At the SevenNet-l3i5 (machine-learned potential) level, the (100) surface of Pd6Au2Ag [C2/m] (8.4 Å film) shows a surface formation energy of 1.36 J m-2.
At the r2SCAN+SOC level, a (11-20)-oriented surface of AgIrLa2 [R-3m] (film thickness 8.4 Å) shows a surface formation energy of 0.94 J m-2.
At the r²SCAN level, a (110)-oriented surface of CuPt4Nb5 [P4/mmm] (film thickness 5.9 Å) shows a surface formation energy of 2.39 J m-2.
At the MACE-MPA-0 (machine-learned potential) level, a (110)-oriented surface of PdY2Ca [P4/mmm] (film thickness 10.0 Å) shows a surface formation energy of 0.61 J m-2.
According to r²SCAN, a (110)-oriented surface of L21 AlTiZr2 (film thickness 4.8 Å) has a surface formation energy of 1.67 J m-2.
According to GGA-PBEsol, a (001)-oriented surface of Mo5V2 [C2/m] (film thickness 20.4 Å) has a surface formation energy of 3.57 J m-2.
At the PET-OMat-S (machine-learned potential) level, a (100)-oriented surface of Mn2HfP2 [I4/mmm] (film thickness 3.8 Å) shows a surface formation energy of 1.67 J m-2.
According to HSE, a (110)-oriented surface of NbTaGe4 [C2/m] (film thickness 9.4 Å) (remark: doubtful: it includes the strain energy of another functional's geometry) has a surface formation energy of 1.81 J m-2.